Relaxed structures from a DFT study of CH3NHCH2CH2N(CH3)CH3 adsorbed on Al-terminated NiAl(100)

They can include metastable forms and reference structures, such as a clean host or a free molecule. Learned potentials proposed many of the starting structures, and made any amorphous part.

A slab (Al48C5H14N2Ni36), relaxed in rev-vdW-DF2 with the first 48 atoms held:
105
Lattice="10.3862 0 0 -3.9947 9.5872 0 0 0 25" pbc="T T F"
Al 1.997 0.4 6
Al 5.992 1.198 6
Al -0.399 1.997 6
Al 3.595 2.796 6
Al 7.59 3.595 6
Al 1.198 4.394 6
Al 5.193 5.193 6
Al -1.198 5.992 6
Al 2.796 6.791 6
Al 6.791 7.59 6
Al 0.399 8.389 6
Al 4.394 9.188 6
Ni 0 0 7.44
Ni 3.995 0.799 7.44
Ni 7.989 1.598 7.44
Ni 1.598 2.397 7.44
Ni 5.593 3.196 7.44
Ni -0.799 3.995 7.44
Ni 3.196 4.794 7.44
Ni 7.19 5.593 7.44
Ni 0.799 6.392 7.44
Ni 4.794 7.19 7.44
Ni -1.598 7.989 7.44
Ni 2.397 8.788 7.44
Al 1.997 0.4 8.881
Al 5.992 1.198 8.881
Al -0.399 1.997 8.881
Al 3.595 2.796 8.881
Al 7.59 3.595 8.881
Al 1.198 4.394 8.881
Al 5.193 5.193 8.881
Al -1.198 5.992 8.881
Al 2.796 6.791 8.881
Al 6.791 7.59 8.881
Al 0.399 8.389 8.881
Al 4.394 9.188 8.881
Ni 0 0 10.321
Ni 3.995 0.799 10.321
Ni 7.989 1.598 10.321
Ni 1.598 2.397 10.321
Ni 5.593 3.196 10.321
Ni -0.799 3.995 10.321
Ni 3.196 4.794 10.321
Ni 7.19 5.593 10.321
Ni 0.799 6.392 10.321
Ni 4.794 7.19 10.321
Ni -1.598 7.989 10.321
Ni 2.397 8.788 10.321
Al 2.805 6.79 11.726
Al 0.404 8.388 11.732
Al 1.982 0.403 11.752
Al 6.029 1.231 11.788
Al -0.442 2.009 11.806
Al 3.597 2.798 11.779
Al 7.588 3.584 11.837
Al 1.159 4.381 11.78
Al 5.223 5.175 11.776
Al -1.204 5.947 11.791
Al 6.802 7.579 11.774
Al 4.402 9.237 11.781
Ni 4.021 0.778 13.129
Ni 4.776 7.223 13.13
Ni 1.533 2.389 13.234
Ni 3.183 4.808 13.15
Ni 0.841 6.43 13.161
Ni -1.558 7.973 13.168
Ni 2.4 8.768 13.162
Ni 0.016 0.007 13.297
Ni 5.564 3.194 13.4
Ni 7.219 5.562 13.358
Ni 7.98 1.651 13.487
Ni -0.854 3.925 13.49
Al 2.101 0.357 14.549
Al 5.923 1.104 14.618
Al 3.506 2.777 14.63
Al 1.252 4.463 14.599
Al 5.11 5.28 14.575
Al -1.113 6.056 14.606
Al 2.807 6.8 14.618
Al 6.793 7.596 14.598
Al 0.423 8.384 14.633
Al 4.364 9.121 14.623
Al -0.351 1.913 14.73
Al 7.493 3.639 14.829
H 1.088 2.347 16.651
N 0.112 2.003 16.777
H -0.504 3.986 16.906
H 0.91 0.074 17.11
N 7.334 3.693 17.067
H 5.225 3.961 17.091
H 8.058 1.737 17.192
H 5.759 2.262 17.154
H -1.84 5.443 17.307
H 6.798 5.727 17.26
C -0.63 3.066 17.499
C 5.977 3.279 17.51
H 9.593 0.25 17.577
C 0.183 0.755 17.575
C 7.575 5.045 17.631
C 8.281 2.707 17.669
H -0.154 3.232 18.48
H 0.495 0.981 18.609
H 5.929 3.303 18.614
H 8.031 2.616 18.742
H 7.539 5 18.735

A slab (Al48C5H14N2Ni36), relaxed in rev-vdW-DF2 with the first 48 atoms held:
105
Lattice="10.3862 0 0 -3.9947 9.5872 0 0 0 25" pbc="T T F"
Al 1.997 0.4 6
Al 5.992 1.198 6
Al -0.399 1.997 6
Al 3.595 2.796 6
Al 7.59 3.595 6
Al 1.198 4.394 6
Al 5.193 5.193 6
Al -1.198 5.992 6
Al 2.796 6.791 6
Al 6.791 7.59 6
Al 0.399 8.389 6
Al 4.394 9.188 6
Ni 0 0 7.44
Ni 3.995 0.799 7.44
Ni 7.989 1.598 7.44
Ni 1.598 2.397 7.44
Ni 5.593 3.196 7.44
Ni -0.799 3.995 7.44
Ni 3.196 4.794 7.44
Ni 7.19 5.593 7.44
Ni 0.799 6.392 7.44
Ni 4.794 7.19 7.44
Ni -1.598 7.989 7.44
Ni 2.397 8.788 7.44
Al 1.997 0.4 8.881
Al 5.992 1.198 8.881
Al -0.399 1.997 8.881
Al 3.595 2.796 8.881
Al 7.59 3.595 8.881
Al 1.198 4.394 8.881
Al 5.193 5.193 8.881
Al -1.198 5.992 8.881
Al 2.796 6.791 8.881
Al 6.791 7.59 8.881
Al 0.399 8.389 8.881
Al 4.394 9.188 8.881
Ni 0 0 10.321
Ni 3.995 0.799 10.321
Ni 7.989 1.598 10.321
Ni 1.598 2.397 10.321
Ni 5.593 3.196 10.321
Ni -0.799 3.995 10.321
Ni 3.196 4.794 10.321
Ni 7.19 5.593 10.321
Ni 0.799 6.392 10.321
Ni 4.794 7.19 10.321
Ni -1.598 7.989 10.321
Ni 2.397 8.788 10.321
Al -1.228 5.979 11.745
Al 1.978 0.394 11.755
Al 6.012 1.215 11.791
Al -0.415 1.986 11.769
Al 3.614 2.802 11.766
Al 7.578 3.571 11.797
Al 1.218 4.389 11.755
Al 5.179 5.216 11.775
Al 2.8 6.804 11.793
Al 6.775 7.595 11.762
Al 0.448 8.387 11.758
Al 4.39 9.187 11.797
Ni -1.538 7.977 13.128
Ni 3.982 0.762 13.164
Ni 1.607 2.384 13.176
Ni -0.786 4.004 13.154
Ni 0.739 6.353 13.173
Ni 10.364 0.05 13.311
Ni 5.582 3.308 13.306
Ni 3.193 4.768 13.293
Ni 7.154 5.559 13.279
Ni 4.779 7.221 13.342
Ni 8.023 1.537 13.364
Ni 2.439 8.859 13.388
Al 6.902 7.622 14.488
Al 2.029 0.378 14.62
Al 5.918 1.297 14.586
Al -0.343 2.08 14.626
Al 3.558 2.732 14.59
Al 1.18 4.385 14.643
Al -1.214 5.973 14.631
Al 2.683 6.765 14.569
Al 0.374 8.364 14.618
Al 7.663 3.578 14.672
Al 5.144 5.267 14.685
Al 4.448 9.137 14.775
H 6.354 4.895 16.772
N 5.418 5.353 16.776
H 6.392 7.206 16.757
H 3.533 7.066 16.936
N 4.456 8.953 17.015
H 2.341 9.142 17.118
H 7.243 1.101 17.165
H 4.566 3.478 17.241
H -3.818 9.217 17.24
H 9.593 1.108 17.366
C 5.634 6.698 17.385
C 7.231 0.057 17.511
H 3.482 4.862 17.504
C 4.36 7.537 17.504
C 9.622 0.041 17.631
C 4.519 4.514 17.608
H 6.095 6.556 18.378
H 7.212 0.037 18.617
H 4.044 7.582 18.563
H 4.826 4.547 18.667
H 5.588 9.521 18.73
